Computed values

Q: What does DFT (r2SCAN) give for Li2Ga2SeS3 (Cm) (remark: doubtful: it includes the strain energy of another functional's geometry)?
A: The mixing energy relative to LiGaS2 and LiGaSe2 in the R3m structure is 28.54 meV per atom.